First-principles data

[optB88-vdW//rev-vdW-DF2] adlayer of vtms on Al/Cu-terminated θ-CuAl2(101), 1.41 nm² cell, vtms: vinyltrimethylsilane, SiC5H12 (remark: not checked against measurements; the surface itself rearranges; a forced packing, past saturation): mean adsorption energy per adsorbate (negative if bound) (4.3 per nm²) = -0.12 eV